formula  space group  case  theory  remark  E_form [eV/atom]
NbIrCuAl5  P3m1  -  rev-vdW-DF2  doubtful: it includes the strain energy of another functional's geometry  -0.36
Bi2F2OSr2Ti2  I4/mmm, #139  -  r²SCAN+rVV10  -  -2.39
WCu3  Immm  -  r2SCAN  -  0.46
La2Pd4Ga3Si  P-4m2  -  r2SCAN  -  -0.88
Al3Pd7  C2/m, #12  -  LDA  doubtful: it includes the strain energy of another functional's geometry  -0.78
Al2Ni7  P-3m1, #164  -  PET-OMat-S (machine-learned potential)  -  -0.32
Nb2MnFeIr2Al2  P-4m2  -  LDA  -  -0.54
MgIn2Se4 (magnesium indium selenide)  P-42m, #111  -  MS-B86bl  -  -0.73
Ca3Mo2O7  I4/mmm  -  r2SCAN  -  -2.62
AgBiTe2 (silver bismuth ditelluride)  R-3m, #166  started as P-3m1  RPA@r²SCAN  -  -0.16
Hg2SSn2Te3  Pmmm, #47  -  MS2  doubtful: it includes the strain energy of another functional's geometry  -0.19
B2Si2U3  I4/mmm, #139  -  PBEsol  -  0.00
Al2InO6Sc  P-3m1, #164  -  MACE-MPA-0 (machine-learned potential)  -  -2.91
C5HfSi3W  P3m1, #156  -  PET-OMat-S (machine-learned potential)  -  0.09
FeInSc3  Pm-3m, #221  -  r²SCAN-L  doubtful: it includes the strain energy of another functional's geometry  -0.04
GeTa2Ti  Cmcm, #63  -  PBEsol  -  -0.21